crystalline MoF6, molecular crystal, space group Pnma, 4 formula units per primitive cell
functional: rev-vdW-DF2
remark: this method missed its lab check on differences between like compounds; melting and decomposition are ignored; the volume may be wrong, to judge by measurements; this functional's sublimation energies depend on the pseudopotentials
base-10 logarithm of the vapor pressure in Pa at -175 °C: -4.7
base-10 logarithm of the vapor pressure in Pa at -125 °C: 1.5
base-10 logarithm of the vapor pressure in Pa at -75 °C: 4.5
base-10 logarithm of the vapor pressure in Pa at 25 °C: 7.4
sublimation temperature T_sub at a vapour pressure of 1 mmHg: 157 K

solid Sn(Me)3(OH), chain structure, space group P21, an ordered model of a disordered crystal
functional: rev-vdW-DF2
remark: this method missed its lab check on differences between like compounds; melting and decomposition are ignored; this method overstates metal-organics' vapor pressures, on average over tenfold; this functional's sublimation energies depend on the pseudopotentials
base-10 logarithm of the vapor pressure in Pa at 0 °C: -0.1
base-10 logarithm of the vapor pressure in Pa at 25 °C: 1.3
base-10 logarithm of the vapor pressure in Pa at 50 °C: 2.5
base-10 logarithm of the vapor pressure in Pa at 100 °C: 4.3
sublimation temperature T_sub at a vapour pressure of 1 mmHg: 315 K